Compound, Symmetry, System, Functional, Volume [Å³/atom]
Cd2GeP4Si, I-4, -, r²SCAN, 22
HfO6RuSr2, I4/m, -, r²SCAN, 13
ordered ZnSe0.8S0.2, R3m, -, HSE06+D3, 22
Ca2O12Si4Zr, P21/m, -, r²SCAN, 13
ordered InAs0.25P0.75, Amm2, -, r²SCAN, 26
ordered Mg0.2Cd0.8S, I-4, -, r2SCAN+U, 25
ScCoAl, Amm2, -, r²SCAN, 16
Th2MgB10, Pbam, no spin, r²SCAN, 11